DFT results

Q: What does PBEsol give for SnCd3STe3 (P3m1, trigonal)?
A: The ΔEf is -0.34 eV per atom.

Task: estimate the PET-OMAD-S (machine-learned potential) result for CdGeAs2 (Amm2, orthorhombic).
Answer: volume per atom 25.6 Å^3/atom

Q: What does r2SCAN give for Sr2Al3GaSe8 (Pm, monoclinic)?
A: The harmonic average of the effective mass of holes over crystal directions is 0.716 mₑ.

Task: estimate the r2SCAN+D3(BJ) result for C18Br6 (Fdd2, orthorhombic) (at 4.5 GPa) (remark: without LO-TO splitting).
Answer: highest phonon wavenumber at q = 0 (without LO–TO splitting) 2245 cm-1

Q: What does r2SCAN give for In5BAs6 (Pm, monoclinic) (+2% biaxial strain in the (001) plane)?
A: The volume per atom is 26.5 Å^3/atom.

Task: estimate the TASK result for Sn2SeTe (Pmn2_1, orthorhombic) (+2.4% uniaxial strain along [100], other dimensions held).
Answer: electron band mass 0.24 mₑ

Task: estimate the r2SCAN result for Ga4AlBP6 (P3m1, trigonal).
Answer: lattice parameter along the a axis 3.760 angstrom, c-axis length 18.50 angstrom, mass density 3.684 g/cm³ and average nearest-neighbour interatomic distance 2.258 angstrom

Q: What does r2SCAN give for cubic BaTiO3 (Pm-3m, cubic) (-2.4% biaxial strain in the (001) plane, other dimensions held)?
A: The average of the two in-plane principal stresses (tension taken as positive) is -11.92 GPa.

Q: What does PET-OMat-S (machine-learned potential) give for ReTiSe4 (Cmmm, orthorhombic)?
A: The volume per atom is 22.0 Å^3/atom.

Q: What does WC give for Ni5Si (C2/m, monoclinic) (on the lattice of Cu5Si)?
A: The density of states within about 0.2 eV of the Fermi energy is 1.305 states/eV per atom, the spin polarization near EF is -38.43 % and the maximum site-projected spin moment is 0.276 μ_B.

Task: estimate the r2SCAN result for Ga5Sb3N7As (P3m1) (on the lattice of Ga5Al3N7As).
Answer: density of states within about 0.4 eV of the Fermi energy 0.147 states/eV per atom

Task: estimate the r2SCAN result for LuGaO3 (Imma, orthorhombic).
Answer: volume per atom 10.9 Å^3/atom